First-principles data

PBE0-D3(BJ)//ωB97X-D3(BJ) gives the gas-phase insertion WOF4 + SiF2 → WO(SiF3)F3 (remark: the same calculation in ωB97M-V missed its lab check on transition metals' reaction enthalpies) a ΔH_rxn at 298 K of -151.0 kJ/mol.